Computed values

Task: estimate the rev-vdW-DF2 result for Al(CH3)F2/Al3Ti(110) (Al-terminated).
Answer: minimum adsorbate–surface Al–Ti distance 2.84 Å, nearest-neighbour distance from adsorbate Al to surface Al 2.86 Å, minimum adsorbate–surface F–Al distance 1.88 Å, Al-C bond length of the adsorbed species 1.96 Å, C-H bond length of the adsorbed species 1.10 Å and Al-F bond length of the adsorbed species 1.87 Å

Task: estimate the rev-vdW-DF2 result for the Al(CH3CH(CH3)O)I2 adsorbate on a γ-TiAl(110) slab with a terminating Al layer (remark: some starts fell apart, so it may be short-lived).
Answer: minimum adsorbate–surface Al–Ti distance 2.69 Å, nearest-neighbour distance from adsorbate Al to surface Al 2.74 Å, minimum adsorbate–surface O–Al distance 1.88 Å, minimum adsorbate–surface I–Al distance 2.93 Å, r(C–C) within the adsorbate 1.52 Å and Al-O bond length of the adsorbed species 1.86 Å